DFT results

Li₅TaO₅ (lithium tantalum oxide) in C2/m, #12 by HSE => total magnetic moment per atom 0.00 μB per atom
Nb₄₈NiSi₁₅ (niobium nickel silicide) in P1, #1 by r²SCAN => total magnetic moment per atom 0.00 μB per atom
CaCd₂O₃ (calcium cadmium oxide) in P3̄m1, #164 by r²SCAN => total magnetic moment per atom 0.00 μB per atom
CuCrSbO₆ in P4₂nm, #102 by r²SCAN+U => total magnetic moment per atom 0.00 μB per atom
FeCo6Ga3 in R3m by r²SCAN => total magnetic moment per atom 1.11 μB per atom
Ca2Zn3Ge in P-6m2 by r²SCAN+rVV10 => total magnetic moment per atom 0.00 μB per atom
Cu₂₄TaP₇Se₁₆S₁₆ in Cm, #8 by r²SCANh => total magnetic moment per atom 0.00 μB per atom
CaSb₂H₂F₁₄ in P2₁/c, #14 by r²SCAN => total magnetic moment per atom 0.00 μB per atom
Cu₂CdSnTe₃S in Cm, #8 by r²SCAN => total magnetic moment per atom 0.00 μB per atom
Cu₂Ge₃O₈ in C2/m, #12 by r²SCAN+U => total magnetic moment per atom 0.00 μB per atom
TaRu₂ intermetallic in Pnma, #62 by r²SCAN => total magnetic moment per atom 0.00 μB per atom
PtSe (platinum selenide) in P4₂/m, #84 by r²SCAN+rVV10 => total magnetic moment per atom 0.00 μB per atom
AgS₂ (silver sulfide) in P2₁/c, #14 by r²SCAN+rVV10 => total magnetic moment per atom 0.00 μB per atom
LiSn4Se5 in I4/m by r²SCAN+rVV10 => total magnetic moment per atom 0.00 μB per atom
Sc4As2O in I4/mmm by r²SCAN+rVV10 => total magnetic moment per atom 0.00 μB per atom
Sc₆O (scandium oxide) in R3̄, #148 by r²SCAN+rVV10 (remark: the magnetic order is undecided) => total magnetic moment per atom 0.55 μB per atom